crystal & space group & case & theory & average DOS within approximately ±0.4 eV of the Fermi level [states/eV per atom] \\
\hline
Ti$_{5}$Ta$_{3}$C$_{4}$ & Cm, no. 8 & neutral Ta vacancy (site 1 of 3), 24-atom cell & r²SCAN+SOC & 0.549 \\
Hf$_{2}$PtAl$_{2}$ & P4/mbm, no. 127 & Zn at the Al position, 1 in 16 & HSE06 & 0.287 \\